DFT results

crystal & space group & theory & volume per atom [Å^3/atom] \\
\hline
cubic GdIn$_3$ & Pm$\bar{3}$m & r2SCAN & 24.8 \\